Bi$_{2}$AsSe$_{2}$ (#12) was studied in PBEsol0, where its computed band gap equals 0.92 eV.